Simulation summary

ZnEt2 adsorbed on bare monoclinic HfO2(001), coverage 0.95 per nm², intact
functional: r2SCAN+rVV10
remark: the surface is metastable, as it has a lower form
shortest C-Hf bond length between adsorbate and surface: 2.45 Å
shortest H-Hf bond length between adsorbate and surface: 2.26 Å
shortest Zn-O bond length between adsorbate and surface: 2.04 Å
largest change in Zn-C bond length on adsorption: 0.209 Å
largest change in C-H bond length on adsorption: 0.027 Å